Calculated properties

formula & space group & theory & remark & excess enthalpy over a mechanical mixture of F$\bar{4}$3m GaSb and F$\bar{4}$3m GaBi [meV/atom] \\
\hline
Ga$_4$BiSb$_3$ & P$\bar{4}$3m, cubic & HSE06 & doubtful: it includes the strain energy of another functional's geometry & 5.703 \\